DFT results

At the DFT-r2SCAN level, iridium diffusion via vacancies in WSi2 (I4/mmm) (W-site substitutional–vacancy pair, vacancy also on the W site) (remark: not checked against measurements; an upper bound; activation energies built on it missed their lab check) shows a migration barrier within the (001) plane of 6.74 eV, an Em (3D), upper bound of 9.02 eV and a highest transition-state energy among the impurity hops, referenced to the ground-state impurity–vacancy complex of 4.25 eV. At the RPBE on r2SCAN geometries level, vanadium diffusion via vacancies in MoC (P-6m2) (Mo-site substitutional–vacancy pair, vacancy also on the Mo site) (remark: not checked against measurements; activation energies built on it missed their lab check) shows a migration barrier within the (001) plane of 2.79 eV, an Em (3D), upper bound of 3.21 eV and a highest transition-state energy among the impurity hops, referenced to the ground-state impurity–vacancy complex of 2.23 eV. According to RPBE on r2SCAN geometries, palladium diffusion via vacancies in MoSi2 (I4/mmm) (Mo-site substitutional–vacancy pair, vacancy also on the Mo site) (remark: not checked against measurements; an upper bound; activation energies built on it missed their lab check) has a migration barrier within the (001) plane of 5.79 eV, an Em (3D), upper bound of 6.68 eV and a highest transition-state energy among the impurity hops, referenced to the ground-state impurity–vacancy complex of 4.46 eV. According to RPBE on r2SCAN geometries, interstitial lithium diffusion in VN (P-6m2) (remark: not checked against measurements; a structure wasn't relaxed in its final electronic state) has a migration energy along [001] of 3.46 eV, an Em (3D), upper bound of 4.28 eV and a formation energy of the highest transition state for Li migration, referenced to bulk Li of 6.80 eV. According to DFT-r2SCAN, Sb migration by the vacancy mechanism in V2N (P-31m) (on V's site, paired with a vacancy of V) (remark: not checked against measurements; activation energies built on it missed their lab check) has a migration energy along [001] of 4.22 eV, an Em (3D), upper bound of 4.34 eV and a highest transition-state energy among the impurity hops, referenced to the ground-state impurity–vacancy complex of 4.20 eV. At the RPBE level, diffusion of the pair of substitutional Ru and a vacancy on Cu sites along the (112)[1-10] symmetric tilt grain boundary in θ-CuAl2 (remark: not checked against measurements; a path might leave an antisite behind; a lower path may exist) shows a migration energy along [1-10] of 2.42 eV, a migration energy along [11-1] of 2.42 eV, a lowest-direction migration energy relative to bulk of 0.64 eV and a migration barrier in the easiest direction minus the bulk's, plus the segregation energy of -0.72 eV. At the DFT-PBEsol level, diffusion of the pair of substitutional S and a vacancy on Rh sites along the Σ5 (310)[001] symmetric tilt grain boundary in CsCl-type RhAl (remark: not checked against measurements) shows a migration energy along [001] of 1.95 eV. According to RPBE on r2SCAN geometries, In migration by the interstitial mechanism in Mo2C (Pbcn) (axes a < c < b) (remark: not checked against measurements) has a migration energy along [001] of 0.52 eV, a migration energy for three-dimensional diffusion of 1.64 eV and a formation energy of the highest transition state for In migration, referenced to bulk In of 8.39 eV. At the DFT-PBEsol level, diffusion of the interstitial C along the coincidence interface of tetragonal MoSi2(110) with Si-terminated 3C-SiC(111) (matched at 4:9 surface cells, rotated by 0.1°, SiC strained by -2% and -2.3%) (remark: the same calculation in r2SCAN missed its lab check; an idealized interface) shows a migration energy along [-111] of 2.17 eV, a migration energy barrier for the in-plane direction perpendicular to [-111] of 2.56 eV, a lowest-direction migration energy relative to bulk of 1.76 eV and a migration barrier in the easiest direction minus the bulk's, plus the segregation energy of -2.28 eV. At the RPBE level, diffusion of the interstitial O along the coincidence interface of C54 TiSi2(001) with bcc Ta(110) (matched at 6:15 surface cells, rotated by 10.7°, Ta strained by 1.6% and 0.2%, with a the shortest axis and c the longest) (remark: the same calculation in r2SCAN missed its lab check; an idealized interface; the defect probably lies lower away from the interface) shows a migration energy along [110] of 1.71 eV, a migration energy barrier for the in-plane direction perpendicular to [110] of 1.71 eV, a lowest-direction migration energy relative to bulk of 1.37 eV and a migration barrier in the easiest direction minus the bulk's, plus the segregation energy of -1.18 eV. At the PBEsol on r2SCAN geometries level, Mn migration by the interstitial mechanism in Hf (P63/mmc) (remark: not checked against measurements; activation energies built on it missed their lab check) shows a migration energy along [001] of 0.12 eV and a migration energy for three-dimensional diffusion of 0.35 eV. According to DFT-r2SCAN, interstitial manganese diffusion in GaP (path: the lowest for long-range travel, charge +2) (remark: not checked against measurements) has a migration barrier Em of 0.92 eV, a migration volume ΔVm = ∂Em/∂P of 3.7 Å³, a slope of migration energy vs. tensile biaxial strain in the (001) plane of -24 meV/%, a lowest (signed) strain coefficient of the migration energy among orientations, under uniaxial tension along [110] of -22 meV/% and a (∂Em/∂ε)_max over orientations, uniaxial stress along [110], tension positive of -1 meV/%. According to PBEsol on r2SCAN geometries, antimony diffusion via vacancies in Ti2N (P42/mnm) (Ti-site substitutional–vacancy pair, vacancy also on the Ti site) (remark: not checked against measurements; activation energies built on it missed their lab check) has a migration energy for three-dimensional diffusion of 2.67 eV and a highest transition-state energy among the impurity hops, referenced to the ground-state impurity–vacancy complex of 2.22 eV. At the DFT-r2SCAN level, interstitial gold diffusion in cubic BN (path: the lowest for long-range travel, charge -1) (remark: not checked against measurements) shows a migration barrier Em of 5.52 eV, a migration volume ΔVm = ∂Em/∂P of 2.8 Å³, a lowest slope of migration energy vs. tensile biaxial strain in the (001) plane among hop orientations of -217 meV/%, a biaxial strain sensitivity of the activation energy for migration, (001) plane, tension positive, signed maximum over orientations of 21 meV/%, a lowest (signed) strain coefficient of the migration energy among orientations, under uniaxial tension along [110] of -254 meV/% and a (∂Em/∂ε)_max over orientations, uniaxial stress along [110], tension positive of 68 meV/%. According to DFT-r2SCAN, interstitial rhenium diffusion in MoN (Pnma) (setting with b shortest and a longest) (remark: not checked against measurements; the perfect host can distort, which makes this less sure) has a migration energy along [010] of 3.44 eV, an Em (3D), upper bound of 3.48 eV and a formation energy of the highest transition state for Re migration, referenced to bulk Re of 11.81 eV. At the PBEsol on r2SCAN geometries level, interstitial germanium diffusion in TiC (Fm-3m) (remark: not checked against measurements) shows a migration energy for three-dimensional diffusion of 4.08 eV, a formation energy of the highest transition state for Ge migration, referenced to bulk Ge of 9.88 eV, a ΔE (true interstitial − most stable form, on a host atom's site) of 1.97 eV and a migration barrier for purely interstitial diffusion, without occupying a host lattice site of 2.11 eV. At the DFT-r2SCAN level, diffusion of the pair of substitutional Al and a vacancy on Ta sites along the Σ13 (31-40) twin boundary in WC-type TaN (remark: not checked against measurements) shows a migration energy along [0001] of 2.90 eV and a migration energy along [5-720] of 4.81 eV. According to DFT-PBEsol, diffusion of the pair of substitutional Ru and a vacancy on Al sites along the Σ5 (310)[001] symmetric tilt grain boundary in CsCl-type IrAl (remark: not checked against measurements; not relaxed in its magnetic state) has a migration energy along [001] of 0.97 eV. According to DFT-r2SCAN, iridium diffusion via vacancies in Au (Fm-3m) (Au-site substitutional–vacancy pair, vacancy also on the Au site) (remark: not checked against measurements) has a migration energy for three-dimensional diffusion of 1.51 eV, a highest transition-state energy among the impurity hops, referenced to the ground-state impurity–vacancy complex of 1.51 eV and a solute–vacancy binding energy (positive = attractive) of 0.04 eV. According to DFT-HSE06, Zr migration by the vacancy mechanism in cubic Y2O3 (Ia-3) (path: the lowest for long-range travel, on Y's site, paired with a vacancy of Y, charge -2) (remark: not checked against measurements) has a migration barrier Em of 3.40 eV. According to PBEsol on r2SCAN geometries, interstitial platinum diffusion in Ta4N5 (I4/m) (remark: not checked against measurements) has a migration energy along [001] of 4.65 eV, an Em (3D), upper bound of 4.65 eV and a formation energy of the highest transition state for Pt migration, referenced to bulk Pt of 9.11 eV. At the RPBE on r2SCAN geometries level, interstitial iron diffusion in Zr (P63/mmc) (remark: not checked against measurements; activation energies built on it missed their lab check) shows a migration energy along [001] of 0.34 eV and a migration energy for three-dimensional diffusion of 0.36 eV. At the RPBE on r2SCAN geometries level, antimony diffusion via vacancies in ZrC (Fm-3m) (C-site substitutional–vacancy pair, vacancy also on the C site) (remark: not checked against measurements; activation energies built on it missed their lab check) shows a migration energy for three-dimensional diffusion of 3.14 eV and a highest transition-state energy among the impurity hops, referenced to the ground-state impurity–vacancy complex of 2.77 eV. At the DFT-PBEsol level, atomic silicon adsorbed on the Si-terminated (110) surface of TiSi2 in the C49 structure (surface reconstructed within the as-cleaved cell, lowest-energy structure found) (remark: the same calculation in r2SCAN missed its lab check on pure metals' adatoms; its lowest form is Si vacancy plus 2 × Si adatom; a lower path may exist; may depend on the cell's size; may include the magnetism of the slab's underside; this form of the face wouldn't be stable in equilibrium) shows a migration energy along [001] of 0.97 eV, a ΔE_mig (∥ [001], relative to lowest metastable state on path) of 0.12 eV, a relative saddle energy (path ∥ [001], unreconstructed defect taken as zero) of 0.83 eV, a hopping barrier across [001] of 1.27 eV, a migration barrier across [001] relative to the lowest metastable state on the path of 1.23 eV and a transition-state energy relative to the unreconstructed defect for migration perpendicular to [001] of 1.13 eV.